First-principles data

DD-RSH-CAM gives a magnesium-on-tungsten substitution (Mg_W) in 2H-tungsten diselenide a d_min(Mg–Se), q = 0 of 2.60 Å, a Mg displacement from the ideal lattice site, charge state 0 of 0.06 Å, a d_min(Mg–Se), q = -1 of 2.60 Å and a Mg displacement from the ideal lattice site, charge state -1 of 0.04 Å.
HSE06 gives magnesium in an interstitial position (Mg_i) in 3R-indium monoselenide a d_min(Mg–Se), q = +2 of 2.76 Å.